Simulation summary

DFT (PBE) predicts that chalcopyrite GaAgS2 ((001) plane strained biaxially by +1%) has a perpendicular strain ε⊥ along the (001) normal of -1.418 %.
DFT (PBEsol) gives Co8Mo3Ti in P-4m2 ((001) plane strained biaxially by +2%) a perpendicular strain ε⊥ along the (001) normal of -1.756 %.
DFT (PBE) gives TiNb3Ru4 in P4/mmm (-1.2% biaxial strain in the (001) plane) a perpendicular strain ε⊥ along the (001) normal of 1.651 %.
DFT (PBE) predicts that WMgSr2O6 in I4/m ((001) plane strained biaxially by -1.2%) has a perpendicular strain ε⊥ along the (001) normal of 0.987 %.
DFT (r2SCAN) predicts that W2MoGe3Si3 in I4mm (+2% biaxial strain in the (001) plane) has a perpendicular strain ε⊥ along the (001) normal of -0.706 %.
DFT (PBEsol) predicts that kesterite-type SnZnCu2S4 ((001) plane strained biaxially by +1.6%) has a perpendicular strain ε⊥ along the (001) normal of -2.067 %.
DFT (PBEsol) gives Sn4PbS5 in I4/mmm ((001) plane strained biaxially by +1.5%) a perpendicular strain ε⊥ along the (001) normal of -0.300 %.
DFT (PBEsol) predicts that Pb2Mg2Ba in P4/nmm ((001) plane strained biaxially by -0.75%) has a perpendicular strain ε⊥ along the (001) normal of 0.561 %.
DFT (PBEsol) gives Fe5Pt2Ni3 in P4/mmm (-0.5% biaxial strain in the (001) plane) a perpendicular strain ε⊥ along the (001) normal of 0.553 %.
DFT (PBEsol) predicts that Hg3Cu2Pt3 in P4mm ((001) plane strained biaxially by +1%) has a perpendicular strain ε⊥ along the (001) normal of -1.495 %.
DFT (PBEsol) gives ZrHfBa2P4 in P4mm ((001) plane strained biaxially by +2%) a perpendicular strain ε⊥ along the (001) normal of -1.107 %.
DFT (PBE) predicts that TiZr2SiO8 in I-4m2 ((001) plane strained biaxially by -2%) has a perpendicular strain ε⊥ along the (001) normal of 1.485 %.